{"compound": "tetragonal Y2Ni4AlSi3", "space_group": "P-4m2", "system": "+1.6% biaxial strain in the (001) plane, other dimensions held", "method": "PBEsol", "remark": "doubtful", "DOS within ~0.2 eV of E_F [states/eV per atom]": 0.540}